DFT results

1. amorphous In-Zn oxide (In:Zn = 1:1), Zn atom (bonded to 4 O; 3.10 Å from the defect) at interstitial H (charge +1; as a hydroxyl; nearest metals In at 2.6 Å, In at 2.6 Å, In at 2.8 Å, Zn at 2.9 Å and Zn at 3.1 Å): LAK on r²SCAN geometries (remark: such values missed their lab check; a learned potential made the glass) quadrupole coupling C_Q of ⁶⁷Zn -28.2 MHz
2. CH₃CH₂OH on EtCp-precovered Ir(111) (1.9 EtCp/nm²), surface cell area 1.61 nm²: r²SCAN+rVV10//rev-vdW-DF2 (remark: the same calculation in rev-vdW-DF2 missed its lab check on clean surfaces) adsorption energy (negative if bound) -0.75 eV
3. amorphous In-Ga-Zn-O (In:Ga:Zn = 10:1:1), O atom (bonded to 3 In and 1 Zn; 3.65 Å from the defect) at an O vacancy (charge +2; the missing O was bonded to 2 In and 1 Zn; nearest metals Zn at 1.9 Å, In at 2.2 Å, In at 2.3 Å, In at 3.2 Å and In at 3.5 Å): DFT-r2SCAN (remark: such values missed their lab check; a learned potential made the glass; the sign means little, as η is near 1) quadrupole coupling C_Q of ¹⁷O 1.85 MHz, field-gradient asymmetry η 0.97
4. α-AlF₃(011̄2), five-coordinated site, ligand transfer F* + AlCl(CH3)2 → CH3* + AlFCl(CH3), which hands CH3 to a top Al atom (originally bonded to 5 F), 1.92 nm² surface cell: rev-vdW-DF2//r²SCAN+rVV10 (remark: r2SCAN+rVV10 missed its lab check on barriers; a higher saddle may lie on the way; a lower path may exist; a more strongly bound state lies off this path; the saddle may be that of another motion) overall barrier (largest rise from any state to a later one, desorption included) 2.69 eV
5. baddeleyite-type HfO₂, fluorine–scandium complex (F_O–Sc_Hf), charge 0, on the O site with 3 Hf at 2.04 to 2.14 Å, atom: F with 2 Hf at 2.13 to 2.25 Å, 1 Sc at 2.19 Å and 4 O at 2.52 to 2.76 Å, part of the defect: HSE06 ΔSCF on r²SCAN geometries (remark: such values missed their lab check, which had only other elements) core-level F 1s binding-energy shift (relative to F on O's site at charge +1) -0.52 eV
6. adsorbate-free Al(111), reaction WF6 → WF5* + F* (dissociative adsorption), 1.10 nm² surface cell: RPBE//r²SCAN+rVV10 (remark: r2SCAN+rVV10 missed its lab check on barriers; a higher saddle may lie on the way; the saddle covers only a later part of the step; the saddle covers only part of the step) reverse barrier 0.30 eV
7. monoclinic ZrO₂, chlorine–scandium complex (Cl_O–Sc_Zr), charge +2, on the O site with 3 Zr at 2.05 to 2.16 Å, atom: Sc with 6 O at 2.00 to 2.34 Å and 1 Cl at 2.45 Å, part of the defect: DFT-r2SCAN Bader charge of Sc (ground state) 2.04 e
8. ZrB₂ (P6/mmm), Rhᵢ diffusion: DFT-r2SCAN magnetic moment of Rh (in the lowest state) 0 μB, relaxation volume (in the lowest state) 27.6 Å³, shortest Rh-B distance (in the lowest state) 2.04 Å, shortest Rh-Zr distance (in the lowest state) 2.65 Å
9. rutile SnO₂, tin-site zinc, charge 0, spin 1, about C2v symmetry, nucleus: Sn with 6 O at 1.99 to 2.16 Å, 2.16 Å from the atom with the most spin, mean of 2 alike: r²SCAN on HSE06 geometries (remark: a lower, rearranged state exists; the isotropic part lacks core polarization) isotropic ¹¹⁹Sn hyperfine coupling a 66.4 MHz, axial ¹¹⁹Sn hyperfine coupling b (A∥ = a + 2b) 3.13 MHz
10. boron adatom on palladium (111): r²SCAN+rVV10 (remark: not checked against measurements; the slab's magnetism may be an artefact) adsorption energy from the free atom (negative if bound) -6.598 eV
11. hydroxylated α-cristobalite SiO₂(101) (single silanols, 4.9 OH/nm²), reaction O-GaMe2* + tBuOH → O-GaMe(OtBu)* + CH4 (co-reactant's ligand exchange; following O-H* + GaMe3 → O-GaMe2* + CH4; the grafted Ga is bonded to one O and one OH of the surface), 1.63 nm² supercell: r²SCAN+rVV10 (remark: this method missed its lab check on barriers) activation barrier (from the adsorbed state) 1.16 eV, transition-state energy (relative to the separated reactants) 0.08 eV, reverse barrier (from the adsorbed products) 1.06 eV
12. cubic diamond (C), substitutional selenium dopant, uncharged: r²SCAN + T-matrix (remark: not checked against measurements) lowest resonant phonon-scattering frequency (sharp or broad, from the scattering phase shifts) 6.9 THz
13. a-SiBCN (8 at.% H, Si₂₈B₂₄N₅₄C₈H₁₀ supercell), reaction B-N + HBr → B-Br + H-N of one molecule with one B-N bond, at one 1.43 Å bond picked as typical, with the attacked B bonded to 2 N and 1 C, and the leaving N to 2 B and 1 Si at angles of 107° and 120° to the bond, before the molecule comes: r²SCAN+rVV10 (remark: the glass is a bond-switching model) Bader charge of the attacked B 2.12 e, Bader charge of the leaving N -2.24 e
14. gaseous Co(NH2)(iPr-amd), name: amido(N,N'-diisopropylacetamidinato)cobalt: ωB97M-V without VV10//ωB97X-D3(BJ) dipole moment 2.66 D
15. H₃PO₄-mediated Sc–O bond scission in the Sc₂O₃ model cluster ScF₂(H₂O)-OSc(OH)₂(H₂O) in water, plus 3 explicit H2O, etchant conc. 1 M, route beginning with attachment of the incoming group to the metal: ωB97M-V/C-PCM//B3LYP-D4 (remark: this method missed its lab check; includes the metal's uptake of water; the metal may hold too few waters; forms with a further bridge, which can be much lower, were left out) Gibbs energy of the reactant complex relative to the separated reactants (25 °C) -123.6 kJ/mol, Gibbs energy of the first transition state relative to the separated reactants (Sc-O forms, 25 °C) -125.9 kJ/mol, Gibbs energy of the first intermediate relative to the separated reactants (with the bond whole and a new group other than water on the metal, 25 °C) -184.7 kJ/mol, Gibbs energy of the second intermediate relative to the separated reactants (with the bond whole and a new group other than water on the metal, 25 °C) -139.6 kJ/mol, Gibbs energy of the third transition state relative to the separated reactants (Sc-O breaks, 25 °C) -137.1 kJ/mol, Gibbs energy of the product complex relative to the separated reactants (25 °C) -137.6 kJ/mol
16. wurtzite AlN (P63mc), Li on Al's site, charge +1, spin 3/2, about C3v symmetry, nucleus: N with 4 Al at 1.87 to 1.94 Å, 3.13 Å from the atom with the most spin: PBEsol on HSE06 geometries isotropic ¹⁴N hyperfine coupling a -0.01 MHz, axial ¹⁴N hyperfine coupling b (A∥ = a + 2b) -0.09 MHz, quadrupole coupling eQVzz/h of ¹⁴N 0.01 MHz, net spin on the atom (in its Voronoi cell) 0.028 electrons
17. an O vacancy with added S near the interface of amorphous SiO2 on amorphous InGaZnO4, 5.6 Å into the amorphous SiO2 from interface 1: HISS (remark: one site in one model; not checked against measurements) binding energy (positive if bound) relative to a free S atom (charge +1 before and after) 3.52 eV, binding energy (positive if bound) relative to a free S atom (charge 0 before and after) 4.77 eV
18. TiN (Fm3̄m), open step (edge ∥ [112̄]) on the (111) surface (Ti termination), unreconstructed, step height one layer, (375) vicinal with 7.4 Å terraces, most stable edge termination (PBEsol, chemical potentials midway between pure-element limits), minimum-coordination atom Ti with 3 neighbours, 1 extra N atom per period beyond the crystal and its terraces: r²SCAN+rVV10 on rescaled PBEsol geometries (remark: this method missed its lab check; run without spin, though a magnetic state lies lower; the unreconstructed terrace may be unstable against steps) step formation energy per period (chemical potentials midway between the pure elements' limits) -1072 meV, step formation energy per length (chemical potentials midway between the pure elements' limits) -206.7 meV/Å, step formation energy per period (Ti-rich, at pure Ti's chemical potential) 973 meV, step formation energy per period (N-rich, at pure N's chemical potential) -3118 meV
19. alpha-Al2O3 (R-3c), C on O's site next to La on Al's site, charge +1, spin 1/2, about C1 symmetry, nucleus: C with 1 O at 1.45 Å, 3 Al at 1.94 to 2.26 Å and 1 La at 2.38 Å, part of the defect and with the most spin: r²SCAN on HSE06 geometries (remark: this charge is never the stable one) net spin on the atom (in its Voronoi cell) 0.593 electrons
20. one additional O atom incorporated in an amorphous Pd₈₀Si₂₀ matrix, averaged over cells: DFT-r2SCAN (remark: not checked against measurements; a learned potential made the glass) zero-point correction to the solution energy at the most stable site (from triplet O2 gas) 0.02 eV, zero-point correction to the activation energy of permeation (from triplet O2 gas) 0.00 eV, zero-point correction to the activation energy of diffusion -0.02 eV
21. wurtzite GaN, gallium-site platinum, charge +2, spin 1/2, about Cs symmetry, nucleus: Ga with 4 N at 1.92 to 2.01 Å, 3.28 Å from the atom with the most spin, mean of 2 alike: PBEsol on HSE06 geometries (remark: the isotropic part lacks core polarization) isotropic ⁶⁹Ga hyperfine coupling a 24.3 MHz, axial ⁶⁹Ga hyperfine coupling b (A∥ = a + 2b) 3.35 MHz
22. chd adsorbed on Ru(0001) precovered with 1.3 dmpd per nm², 1.59 nm² cell, chd: 1,3-cyclohexadiene, dmpd: 2,4-dimethylpentadienyl: rev-vdW-DF2 net Bader charge on the adsorbate -0.42 e, work function change on adsorption -0.33 eV, highest harmonic wavenumber of the adsorbate 3044 cm-1
23. ZB GaAs, gallium-site sodium, most stable geometry for each charge state: DFT-HSE06 change in formation energy at a hydrostatic volume change of -1.5% (charge -1, Fermi level at the valence band top) 88 meV, change in formation energy at a hydrostatic volume change of +1.5% (charge -1, Fermi level at the valence band top) -92 meV, change in formation energy at -2% biaxial strain in the (001) plane in the most favourable orientation (charge -1, Fermi level at the valence band top) 15 meV, change in formation energy at +2% biaxial strain in the (001) plane in the most favourable orientation (charge -1, Fermi level at the valence band top) -310 meV, change in formation energy at -1% strain under uniaxial stress along [110] in the most favourable orientation (charge -1, Fermi level at the valence band top) -42 meV, change in formation energy at +1% strain under uniaxial stress along [110] in the most favourable orientation (charge -1, Fermi level at the valence band top) -80 meV
24. Cl transfer to the surface (Ta(CH₃)₃Cl₂* → Ta(CH₃)₃Cl* + Cl*) on the Si-terminated TaSi₂(101̄2) slab with a preadsorbed I layer of 6.5 atoms nm⁻², surface cell area 1.53 nm²: RPBE//rev-vdW-DF2 (remark: the surface itself rearranges; an adsorbed state may be short-lived; the saddle has no imaginary mode on a rigid slab; the layer rearranges into a higher form than its reference, and a lower one may exist; the search may have missed a lower arrangement of the layer; the saddle is mainly another motion than the bond's breaking; the reactant is unbound in this method, so this means little) activation barrier from the adsorbed reactant 2.70 eV
25. O interstitial near the amorphous La₂O₃/amorphous SiO₂ interface, host a-La₂O₃, depth from interface 1: 1.8 Å, bonded neighbors: 4 La at q = +2, 4 La at q = -2: DFT-r2SCAN (remark: one site in one model; includes a wider rearrangement of the stack; the defect moves or rebonds away from this site; not converged with the cell's size; the same calculation in HSE06 missed its lab check) transition level above valence band of amorphous La2O3 (0/-2) 0.97 eV
26. reactant-side complex (gas-phase ligand exchange, WH₃Br₂ + AlH₃ → WH₄Br + AlH₂Br), spin multiplicity 2: r²SCAN-D4//ωB97X-D3(BJ) (remark: not checked against measurements; strong spin-orbit coupling is left out) enthalpy at 298 K relative to the separated reactants -163.5 kJ/mol
27. bare, distorted (100) surface of cubic TaN, intact adsorbed benzene, coverage 0.65 × 10¹⁴ cm⁻²: r²SCAN on r²SCAN+rVV10 geometries (remark: the thin slab distorts; the surface is metastable, as it has a lower form) work function with the adsorbate 3.21 eV
28. hydroxylated β-Ga₂O₃(010) surface with 5.8 terminal and 5.8 bridging OH groups per nm², C atom (in C2H5Ga; bonded to 3 H and C) of the adsorbed product of the step O-H* + O-GaEt2* → (O)2GaEt* + C2H6 (earlier: GaEt3 binds at O-H and loses Et as C2H6), coverage 0.73 × 10¹⁴ cm⁻²: PBEsol ΔSCF on r²SCAN+rVV10 geometries (remark: not checked against measurements; the product may have lower forms) core-level C 1s binding-energy shift (relative to C bonded to 3 H and C in gaseous GaEt3) -0.98 eV
29. low-density amorphous InGaZnO₄ (5.53 g/cm³), O atom (bonded to 1 In and 2 Ga; 2.78 Å from the defect) at an O vacancy holding two H (charge 0; as two H on metals; the missing O was bonded to 3 In and 1 Ga; nearest metals Ga at 1.9 Å, In at 2.3 Å, In at 2.4 Å, In at 2.8 Å and Zn at 3.3 Å): HSE06 on r²SCAN geometries (remark: such values missed their lab check; a learned potential made the glass; includes a lasting rearrangement of the glass) quadrupole coupling C_Q of ¹⁷O 5.63 MHz
30. 2×1-reconstructed Ge(001), otherwise H-terminated, reaction SnH3* + H* → SnH2* + H2(g) (elimination from an adsorbed fragment; the group's H leaves with the other site's H) at neighbouring atoms of two dimers in one row (Ge-SnH3 and Ge-H), 2.56 nm² surface cell: r²SCAN+rVV10 H-H distance at the transition state (a bond that the reaction forms) 0.77 Å, Sn-H distance at the transition state (a bond that the reaction breaks) 2.65 Å, Ge-H distance at the transition state (a bond that the reaction breaks) 2.48 Å, lower bound on the transition state's imaginary frequency 190 cm-1
31. non-crystalline Ga-Zn oxide of metal composition Ga:Zn = 2:1, O atom (neighbours Ga at 1.85 Å (which has 4 O), Ga at 1.87 Å (4 O), Ga at 1.92 Å (4 O); 3.99 Å from the defect) at an O vacancy (charge +2; the missing O was bonded to 2 Ga and 1 Zn; nearest metals Ga at 2.1 Å, Zn at 2.1 Å, Ga at 2.5 Å, Zn at 2.8 Å and Ga at 3.1 Å): LAK ΔSCF on r²SCAN geometries (remark: not checked against measurements; a learned potential made the glass; includes a lasting rearrangement of the glass; without the cell's charged background, about 0.2 eV higher per unit of positive charge) core-level O 1s binding-energy shift (relative to its element's mean in the defect-free film) 0.49 eV
32. Nb(CH₃)* → Nb* + CH₃* on the Si-terminated NbSi₂(101̄2) surface with 9.8 Si nm⁻² preadsorbed, surface cell area 1.53 nm²: RPBE//rev-vdW-DF2 (remark: this method puts whole depositions too far uphill; the surface itself rearranges) reaction energy (each species adsorbed separately) -0.70 eV